Computed values

second intermediate in the aqueous cleavage of the Si-O bond of Si(OH)F2-OSiH3 (a cluster model of SiO2) by HF with H3PO4, 3 further explicit waters, etchant at 1 mol/L, its parts already together, associative path; at this point: adduct | B3LYP-D4/C-PCM | Si–O distance to the leaving group 1.885 Å
the first transition state in the aqueous cleavage of the Ge-O bond of Ge(OH)2F-OGe(OH)3 (a cluster model of GeO2) by water, 3 further explicit waters, in pure water, associative path; at this point: Ge-O forms | B3LYP-D4/C-PCM | Ge–O distance to the leaving group 1.760 Å | magnitude of the unstable-mode frequency 86 cm^-1 | forming Ge–O bond distance 2.799 Å | attack angle relative to the bond to the leaving group 82 degrees
N in place of one Ru atom 2.3 Å below the stepped Ru(10-15) surface, N relaxes off the site | rev-vdW-DF2 | h_N above the clean-surface top atomic plane -0.29 Å | distance of N from the ideal lattice position 2.38 Å | shortest N–Ru distance 1.96 Å | Bader charge on N -0.92 e | max. host atom displacement 0.07 Å
an adlayer of CH3 on Ir(211), 1.09 nm² cell | RPBE//rev-vdW-DF2 | integral adsorption energy per adsorbate at 10.1 nm⁻² (negative if bound) -1.38 eV | integral adsorption energy per adsorbate at 11.0 nm⁻² (negative if bound) -1.23 eV
first transition state in the aqueous cleavage of the Zn-O bond of Zn(OH)(H2O)2-OZn(OH)(H2O)2 (a cluster model of an oxide of In, Ga, Zn or Sn, such as IGZO or ITO) by oxalic acid, 3 further explicit waters, etchant at 1 mol/L, a path on which the metal first binds the new group; at this point: Zn-O forms | B3LYP-D4/C-PCM | Zn–O distance to the leaving group 1.929 Å | magnitude of the unstable-mode frequency 91 cm^-1 | forming Zn–O bond distance 2.739 Å | attack angle relative to the bond to the leaving group 82 degrees
OH-terminated amorphous Al₂O₃ (7.2 OH nm⁻²), MoOCl4 adsorbed, simulation cell cross-section 1.11 nm² | HSE06-D3(BJ)//r²SCAN+rVV10 (remark: not checked against measurements; includes a surface proton's move; one patch of a glass that a learned potential made; the slab has a lower form) | molecular E_ads, negative for exothermic adsorption -1.74 eV
BPSG (Si₂₈B₆P₄O₇₅ model, Si:B:P = 14:3:2), reaction P=O + HF → P(F)-OH of one molecule with one P=O bond, at one 1.46 Å bond picked for a low transition state and for a low product, with the attacked P bonded to 4 O, and the double bond's O to 1 P | PBE0-D3(BJ) on r²SCAN+rVV10 geometries (remark: the same calculation in r2SCAN+rVV10 missed its lab check on reaction energies; the glass is a bond-switching model) | ΔEr with respect to the isolated gas molecule and the empty glass host (exothermic if < 0) -0.46 eV
one added water molecule (whole or as two hydroxyls) in amorphous Ga-Zn oxide (Ga:Zn = 2:1), at a site beside a void where it rests at charge 0 as two hydroxyls, with O bonded to Ga at 1.88 Å, Ga at 1.95 Å, and O bonded to Ga at 1.83 Å, Fermi level at the conduction band minimum, against water vapour | HSE06 (relaxed in HSE06) (remark: a learned potential made the glass; not checked against measurements, and a related check on crystals missed; without dispersion; one site in one model; includes a lasting rearrangement of the glass) | ΔEf (charge 0) -0.83 eV
bare (110) face of RuAl, surface Al atom (bonded to 6 Ru and 3 Al, and to Cl of the adsorbate; level with the adsorbate-free surface's top heavy atom) beside reacted SiCl4 (split into Cl2Si (on Ru) and 2 × Cl (on Al and Ru)), surface concentration Γ = 1.00 nm⁻² | r²SCAN ΔSCF on r²SCAN+rVV10 geometries (remark: its lab check passed, but had no case like this; its calibration, in a metal, may not carry over; other products may be lower) | aluminum 2p3/2 electron binding energy below the Fermi level after calibration against a single experimental peak 72.37 eV
gas-phase reaction Fe(guan)2 → Fe(guan) + guan, guan: N,N'-diisopropyl-2-dimethylamidoguanidinato | PBE0-D3(BJ) | smallest Fe-N interatomic distance to the leaving ligand in the reactant 2.039 Å | longest Fe-N contact to the leaving ligand before dissociation, in the reactant 2.048 Å | Σ(Wiberg-Mayer bond orders) to the leaving ligand 0.68 | net Bader charge on the leaving group in the reactant -0.64 e | non-ZPE-corrected dissociation energy to fragments in their unrelaxed geometries 479 kJ/mol
a-InGaZnO (In:Ga:Zn = 2:1:1), O atom (neighbours Ga at 1.84 Å (which has 4 O), In at 2.10 Å (4 O), In at 2.20 Å (5 O); 2.59 Å from the defect) at an O vacancy holding one H (charge -1; as H on metal; the missing O was bonded to 2 In and 2 Zn; nearest metals Zn at 1.5 Å, Zn at 2.1 Å, In at 2.5 Å, In at 2.5 Å and In at 2.9 Å) | LAK on r²SCAN geometries (remark: such values missed their lab check; a learned potential made the glass; it may ionize in a larger cell; metals trap two of the electrons, and in HSE06 such forms are almost never as stable as charge +1; includes a lasting rearrangement of the glass) | ¹⁷O NMR quadrupolar coupling parameter C_Q 5.73 MHz | asymmetry parameter η of the electric field gradient tensor 0.24
technetium–mercury neutral-atom pair in isolation, lowest state found, referenced to the free atoms | scalar-relativistic r²SCAN (remark: not checked against measurements; r2SCAN's free Tc atom has a configuration that isn't the lowest in CCSD(T)) | interaction energy at a separation of 1.1 Å 174.3 eV | interaction energy at a separation of 1.2 Å 113.5 eV | interaction energy at a separation of 1.3 Å 75.34 eV | interaction energy at a separation of 1.4 Å 50.68 eV | interaction energy at a separation of 1.5 Å 34.52 eV | interaction energy at a separation of 1.6 Å 23.27 eV